Simulation summary

With DFT-PBEsol, we obtain for Ta3W5 in Cmmm, #65 an electron-phonon resistivity at 300 K of 3.8 μΩ cm.